Computed values

Compound & Space group & Case & Method & Bond distance r_Ga–N (bond with the largest elongation, ε$_{tensile}$ = 0%) [angstrom] & Bond distance r_Ga–N (bond with the largest elongation, ε$_{tensile}$ = 1%) [angstrom] & Bond distance r_Ga–N (bond with the largest elongation, ε$_{tensile}$ = 2.5%) [angstrom] & Bond distance r_Ga–N (bond with the largest elongation, ε$_{tensile}$ = 5%) [angstrom] & Bond distance r_Ga–N (bond with the largest elongation, ε$_{tensile}$ = 7.5%) [angstrom] & Bond distance r_Ga–N (bond with the largest elongation, ε$_{tensile}$ = 10%) [angstrom] \\
\hline
GaN & P63mc & wurtzite structure, under a constant hydrostatic pressure of 8 GPa, in tension along [0001], other stresses relaxed, stress and strain counted from the hydrostatic state & DFT (r2SCAN) & 1.931 & 1.938 & 1.953 & 1.982 & 2.017 & 2.062 \\